Simulation summary

When Cl on C's site next to Ti on Si's site in 4H-SiC [P63mc] (4H polytype, charge +1, spin 1, on the quasi-cubic site of C and the quasi-cubic site of Si, about Cs symmetry, nucleus: Cl with 3 Si at 2.24 to 2.57 Å and 1 Ti at 2.41 Å, part of the defect, 2.41 Å from the atom with the most spin) is calculated with DD-PBE0 on HSE06 geometries (remark: the ground state is unsure), the eQV_zz/h for ³⁵Cl is 15.4 MHz and the spin-up minus spin-down electron count in the atom's Voronoi cell is 0.054 electrons.